Relaxed structures from a DFT study of F on O's site next to Mg on Ga's site in Ga2O3 (C2/m); on the O site with 3 Ga at a mean 1.91 Å and the Ga site with 6 O at a mean 2.00 Å

They can include metastable forms, forms that only their symmetry keeps from distorting, and reference structures, such as a clean host or a free molecule. Many lattices were held, and may come from another functional. Learned potentials proposed many of the starting structures, and made any amorphous part.

A supercell with the defect (1 F, 67 Ga, 1 Mg and 101 O atoms, charge +1, net moment 1 μB), relaxed in HSE06:
170
Lattice="-3.3507 -4.5598 -11.2842 -1.3888 -12.1593 5.641 -10.8679 6.0797 -5.6454" pbc="T T T"
Ga -13.521 1.515 -15.266
O -13.052 -4.56 -13.488
O -13.051 -1.519 -13.491
O -13.05 1.522 -13.497
Ga -10.168 0.002 -12.954
Ga -10.171 -3.043 -12.939
O -9.183 -4.567 -12.632
O -9.187 -1.52 -12.645
Ga -13.409 -6.073 -12.326
Ga -13.395 -3.037 -12.335
Ga -13.389 0.004 -12.338
O -11.5 0.002 -11.651
O -11.508 -6.082 -11.64
O -5.387 -4.568 -11.648
O -11.511 -3.046 -11.641
O -13.584 -7.602 -10.925
O -7.429 -6.093 -10.948
O -13.577 -4.563 -10.925
O -7.445 -3.054 -10.91
O -13.563 -1.518 -10.928
Ga -11.704 -10.651 -10.252
Ga -11.724 -7.603 -10.239
Ga -5.543 -6.09 -10.234
Ga -11.704 -4.552 -10.237
Ga -5.555 -3.053 -10.233
Ga -11.679 -1.52 -10.236
Ga -11.678 1.52 -10.238
O -9.787 -7.608 -9.895
O -3.644 -6.087 -9.903
O -9.777 -4.551 -9.883
O -9.768 -1.533 -9.893
O -9.769 1.513 -9.922
Ga -8.821 -9.143 -9.802
Ga -8.835 -6.077 -9.798
Ga -8.766 -3.038 -9.592
Ga -8.801 -0.007 -9.597
O -12.021 -12.162 -9.083
O -12.038 -9.133 -9.1
O -5.933 -7.608 -9.06
O -12.033 -6.074 -9.092
O -5.917 -4.578 -9.078
O -12.027 -3.04 -9.076
O -5.898 -1.538 -9.065
O -12.015 -0.001 -9.079
O -12.005 3.046 -9.083
F -8.317 -6.072 -7.968
O -8.372 -9.167 -7.94
O -8.339 -12.169 -7.821
O -8.339 -3.044 -7.809
O -8.318 0.01 -7.836
Ga -5.449 -13.678 -7.301
Ga -5.424 -10.641 -7.307
Ga -11.59 -9.11 -7.322
Ga -5.409 -7.596 -7.286
Ga -11.574 -6.097 -7.317
Ga -5.432 -4.555 -7.311
Ga -11.567 -3.044 -7.306
Ga -5.434 -1.521 -7.292
Ga -11.564 -0.003 -7.303
Ga -11.552 3.04 -7.308
O -10.589 -7.611 -7.092
O -4.451 -12.162 -7.021
O -10.557 -10.62 -7.049
O -4.433 -9.125 -7.023
O -4.434 -6.068 -7.023
O -10.561 -4.574 -7.039
O -4.445 -3.042 -7.011
O -10.578 -1.524 -7.004
O -10.575 1.516 -7.011
O -10.573 4.562 -7.018
Ga -8.667 -13.707 -6.682
Ga -2.531 -3.041 -6.692
Ga -8.668 -1.486 -6.676
Ga -8.663 1.533 -6.68
Ga -8.695 -10.73 -6.568
Mg -8.706 -7.589 -6.551
Ga -8.721 -4.441 -6.532
O -6.782 -13.684 -5.996
O -6.786 -10.63 -6.033
O -12.902 -9.123 -6.008
O -6.751 -7.597 -6.009
O -12.9 -6.075 -6.011
O -6.798 -4.561 -6.037
O -6.776 -1.521 -5.995
O -6.77 1.523 -6.002
O -8.828 -9.203 -5.268
O -8.835 -5.981 -5.29
O -2.692 -4.561 -5.285
O -2.691 -1.518 -5.286
O -8.829 0.01 -5.271
O -8.826 3.04 -5.278
O -8.834 -12.192 -5.243
O -8.844 -2.988 -5.231
Ga -6.932 -12.179 -4.567
Ga -6.936 -9.116 -4.609
Ga -13.053 -7.596 -4.604
Ga -6.929 -6.082 -4.619
Ga -6.92 -3.017 -4.579
Ga -6.934 0.012 -4.59
Ga -6.935 3.039 -4.596
O -5.038 -15.209 -4.266
O -5.029 -12.166 -4.277
O -5.027 -9.123 -4.275
O -11.126 -7.593 -4.302
O -5.024 -6.081 -4.277
O -11.163 -4.538 -4.281
O -5.018 -3.038 -4.274
O -11.182 -1.493 -4.255
O -5.024 0 -4.266
O -11.16 1.528 -4.261
Ga -4.052 -13.689 -3.977
Ga -4.047 -10.643 -3.977
Ga -10.166 -9.129 -3.98
Ga -4.039 -7.604 -3.991
Ga -10.171 -6.056 -3.983
Ga -4.035 -4.564 -4.001
Ga -4.028 -1.516 -3.998
Ga -10.166 0.012 -3.974
Ga -10.157 3.042 -3.978
Ga -10.207 -3.012 -3.947
O -7.301 -7.591 -3.452
O -7.261 -4.549 -3.456
O -7.259 -10.646 -3.441
O -7.273 -1.508 -3.432
O -7.273 1.522 -3.429
O -3.577 -13.682 -2.21
O -3.587 -10.642 -2.206
O -9.715 -9.119 -2.207
O -3.583 -7.607 -2.214
O -9.713 -6.069 -2.213
O -3.568 -4.567 -2.23
O -9.709 -3.032 -2.194
O -3.572 -1.519 -2.223
O -3.579 1.514 -2.209
Ga -6.82 -10.637 -1.663
Ga -6.83 -7.593 -1.676
Ga -6.833 -4.555 -1.682
Ga -6.829 -1.519 -1.665
O -5.835 -12.161 -1.371
O -5.841 -9.111 -1.378
O -5.838 -6.071 -1.376
O -11.971 -4.555 -1.379
O -5.834 -3.04 -1.356
Ga -3.922 -12.162 -1.05
Ga -3.93 -9.123 -1.051
Ga -10.053 -7.596 -1.059
Ga -3.917 -6.091 -1.079
Ga -3.901 -3.046 -1.1
Ga -3.911 -0.002 -1.068
Ga -10.062 -4.558 -1.05
O -2.038 -9.117 -0.364
O -8.168 -7.596 -0.373
O -2.039 -6.076 -0.361
O -8.162 -4.556 -0.37
O -2.03 -3.041 -0.362
O -4.077 -4.553 0.317
O -4.09 -10.637 0.361
O -4.097 -7.591 0.366
O -10.229 -6.082 0.352
Ga -2.208 -10.632 1.046
Ga -2.22 -7.589 1.048
Ga -2.19 -4.553 1.043
O -6.414 -9.119 1.378
O -6.434 -6.103 1.363
Ga -5.428 -10.639 1.656
Ga -5.421 -7.61 1.682
O -2.53 -12.158 2.201
O -2.555 -9.109 2.208
O -2.591 -6.051 2.214
Ga -2.084 -12.159 3.977
